- rhombohedral barium titanate (R3m): LDA shear modulus (Hill average) 70.42 GPa, Young's modulus (Hill average) 181.6 GPa, elastic constant C11 297.4 GPa, elastic constant C12 93.04 GPa, elastic constant C13 56.48 GPa; vs measured: BaTiO3 (P4mm): shear modulus = 38 GPa (ceramic, 298 K, about 99% dense, ultrasonic), Young's modulus = 110 GPa (ceramic, poled)
- antifluorite sodium selenide (Fm3̄m): LDA shear modulus (Hill average) 16.64 GPa, Young's modulus (Hill average) 41.82 GPa, elastic constant C11 50.39 GPa, elastic constant C12 17.80 GPa, elastic constant C44 16.87 GPa